Calculated properties

| crystal | space group | system | functional | remark | result |
|---|---|---|---|---|---|
| beta-silicon nitride | - | osmium-for-silicon substitution, total magnetic moment 2 μB for q = -4 and 1 μB for q = -5, metastable configuration at q = -4 | DD-r2SCAN | one charge is never the lowest (negative U); an unsure charge correction | mass-weighted displacement ΔQ between charge states -4 and -5 1.62 amu^½ Å; largest atomic displacement between the -4 and -5 charge states 0.10 Å |
| monoclinic hafnium oxide | P2₁/c | osmium-for-hafnium substitution, total spin moment of 0 μB in the -2 charge state and 1 μB in the -3 charge state | r²SCAN | one charge is never the lowest (negative U) | mass-weighted displacement ΔQ between charge states -2 and -3 17.87 amu^½ Å; largest atomic displacement between the -2 and -3 charge states 1.23 Å |